First-principles data

Calculations on neutral Hᵢ in HfGe₅N₈ (R3̄m, #166) (28-atom host supercell, chemical potentials taken from the elemental phases) with PBEsol yield an E_f of 0.9 eV.
Calculations on neutral V_O in BaP₂O₄H₄ (P2/c, #13) (44-atom host supercell, chemical potentials taken from the elemental phases) with MACE-MPA-0+D3(BJ) (machine-learned potential) yield an E_f of 4.6 eV.